Simulation summary

Task: estimate the DFT (r2SCAN) result for ReGa2 (P6222, no. 180) (nonmagnetic calculation).
Answer: bulk modulus B0 197 GPa

Q: What does DFT (r2SCAN) give for W15IrB16 (C2)?
A: The bulk modulus B0 is 351 GPa.